Q: What does r2SCAN+rVV10 give for the band of the Ge-Si stretch of SiH3 bonded to Ge (mixed with the motion of the slab's own bonds; one mode per cell) at the reacting site after the step Si2H6(g) → SiH3* + SiH3* (at the two atoms of one dimer (bare Si and bare Ge)) on otherwise H-passivated Si(001)-(2×1) surface (2.4 nm² surface cell) (remark: the product may have lower forms)?
A: The harmonic wavenumber is 352 cm-1 and the harmonic wavenumber with D in place of H is 338 cm-1.

Q: What does rev-vdW-DF2 give for the band of the rock of CH2 bonded to C and Si (mixed with the rock of CH3 bonded to C; rock of CH2 bonded to two C; one mode per cell) at the reacting site after the step O-H* + Si(nPr)Cl3 → O-Si(nPr)Cl2* + HCl on α-cristobalite SiO2(101) with a single-silanol density of 4.9 nm⁻² (1.6 nm² surface cell) (remark: such values missed their lab check in r2SCAN+rVV10; the product may have lower forms)?
A: The harmonic wavenumber is 796 cm-1.